DFT results

## Mg16Cd7SnTe8Se16 (space group Pm), (11-1) surface
r2SCAN results
E_surf: 0.35 J/m2

## chalcopyrite As2BeGe, (1 1 2) surface
r²SCAN+rVV10 results
remark: may be polar
E_surf: 1.21 J/m2